| Formula | Functional | Remark | Bond dissociation energy at 0 K [eV] |
|---|---|---|---|
| gas-phase dissociation AlH3(SMe2) → AlH3 + Me2S | CCSD(T)//ωB97X-D3(BJ) | not checked against measurements | 0.88 |